DFT results

r²SCAN run on CaCdBi4O12 in Pm, #6 finished: V/N = 14 Å³/atom
PET-OMat-S (machine-learned potential) run on Mg3Cd4 in C2/m finished: incompressibility = 41 GPa